Computed values

Task: estimate the r2SCAN result for orthorhombic intermetallic ScZr2Ni3Al3 in Amm2.
Answer: elastic constant C44 73.6 GPa, elastic constant C55 95.9 GPa and elastic constant C66 98.6 GPa

Task: estimate the r2SCAN result for MgIn9Bi2 in P4/mmm.
Answer: magnesium electric field gradient (V_zz) 0.17 ×10²¹ V/m², asymmetry parameter of the electric field gradient at Mg 0.00, modulus of the magnesium nuclear quadrupole coupling e²Qq/h 0.831 MHz, highest Mg NQR frequency 0.249 MHz, bismuth electric field gradient (V_zz) 14.1 ×10²¹ V/m² and asymmetry parameter of the electric field gradient at Bi 0.00